Calculated properties

ferroelectric orthorhombic hafnium dioxide, vacancy on the oxygen sublattice paired with zirconium replacing hafnium, charge -1, spin 1/2, on the O site with 4 Hf at a mean 2.18 Å, about C1 symmetry, nucleus: Hf with 6 O at 2.04 to 2.22 Å, 3.36 Å from the atom with the most spin by HSE06 hybrid DFT (remark: hardly checked against measurements for such a metal; the electron may be partly the host's own; the orbital term is left out, and may be large; the isotropic part lacks core polarization) → ¹⁷⁷Hf isotropic hyperfine parameter a_iso 61.9 MHz, ¹⁷⁷Hf anisotropic hyperfine parameter b (A∥ = a + 2b) 5.36 MHz